{"compound": "RbLiTa2O6", "space_group": "Amm2", "method": "revPBE", "electron effective mass m* [m₀]": 0.54}
{"compound": "AgGaSeTe", "space_group": "Cc", "system": "ε_biax = -1.2% in the (001) plane", "method": "GLLB-SC", "harmonic mean of the directional hole effective masses [m₀]": 0.164}
{"compound": "La2PtAlSn2", "space_group": "Imm2", "system": "under biaxial strain of +2.4% in the (001) plane, other dimensions fixed", "method": "GGA-PBE", "density of states within about 0.2 eV of the Fermi energy [states/eV per atom]": 0.707, "energy difference ΔE with respect to the unstrained lattice [meV atom⁻¹]": 13.32, "average of the two in-plane principal stresses (tension taken as positive) [GPa]": 3.151}
{"compound": "TiTaGe2Si2", "space_group": "F222", "system": "ε_biax = +1.6% in the (001) plane", "method": "DFT-LDA", "longest Ta–X distance (X = first-shell neighbor) [Å]": 2.852, "perpendicular strain ε_⊥ along the (001) normal [%]": -0.749}
{"compound": "HfTiZr2S8", "space_group": "C222", "system": "ε_biax = -1.5% in the (100) plane", "method": "GFN1-xTB (tight binding)", "harmonic mean of the directional hole effective masses [m₀]": 0.589, "energy difference ΔE with respect to the unstrained lattice [meV atom⁻¹]": 1.799, "average of the two in-plane principal stresses (tension taken as positive) [GPa]": -0.840}
{"compound": "LiBiPb2O6", "space_group": "R3", "system": "-1% biaxial strain in the (0001) plane", "method": "GGA-PBEsol", "atomic volume [A^3/atom]": 13.8}
{"compound": "AlGaP2", "space_group": "P-4m2", "method": "GGA-PBE", "atomic volume [A^3/atom]": 20.9}
{"compound": "Ce3ZrO8", "space_group": "P4/mmm", "method": "GGA-PBE", "ΔH_f [eV/atom]": -3.38}